{"formula": "Ga5As4Sb", "sg": "Cm, monoclinic", "xc": "r2SCAN meta-GGA", "lattice parameter along the a axis [Å]": 13.50, "b [Å]": 4.078, "c [Å]": 9.974, "crystallographic density D_x [g/cm³]": 5.353, "average nearest-neighbor distance ⟨d_NN⟩ [Å]": 2.470, "angle between the a and c axes of the conventional cell [deg]": 119.6}
{"formula": "VW2S5Te", "sg": "Cm, monoclinic", "xc": "rVV10", "net spin moment [μB per atom]": 0.1}
{"formula": "RuZr2Si2", "sg": "Immm, orthorhombic", "case": "+1% [001] uniaxial strain, lateral dimensions fixed", "xc": "r2SCAN+SOC", "calculated band gap [eV]": 0.0}
{"formula": "B3N2P", "sg": "I-4m2, tetragonal", "xc": "DFT (PBEsol)", "cell volume per atom [Å³/atom]": 8}
{"formula": "Ta3W5", "sg": "I-4m2", "xc": "PET-OMAD-S (machine-learned potential)", "bulk modulus [GPa]": 249}
{"formula": "Al3Ru6TaZr2", "sg": "Cmmm, orthorhombic", "xc": "PET-OMAD-S (machine-learned potential)", "cell volume per atom [Å³/atom]": 15}
{"formula": "Zr2Ru3GeSi3", "sg": "Amm2", "case": "on the lattice of Zr2Ru3PdSi3", "xc": "HSE12", "calculated band gap [eV]": 0.0}
{"formula": "Pd6ScSb", "sg": "P4/mmm, tetragonal", "xc": "optB88-vdW", "cell volume per atom [Å³/atom]": 16}
{"formula": "Al3GaP3Sb", "sg": "Pmm2, orthorhombic", "xc": "DFT (PBEsol)", "polycrystalline shear wave velocity [km s⁻¹]": 3.470, "Debye characteristic temperature from elastic data [K]": 408.5}
{"formula": "Cd3SrS4", "sg": "P4/mmm, tetragonal", "case": "at the lattice parameters of SrCa3S4", "xc": "AK13", "calculated minimum direct band gap [eV]": 1.482}
{"formula": "TiCs2Br5I", "sg": "I4mm, tetragonal", "case": "biaxially strained by +1% in the (110) plane, cell otherwise fixed", "xc": "r2SCAN meta-GGA", "remark": "without LO-TO splitting", "highest Γ-point phonon frequency [1/cm]": 253}
{"formula": "ZnCd2C3N6", "sg": "C2/m", "xc": "DFT (PBEsol)", "cell volume per atom [Å³/atom]": 12}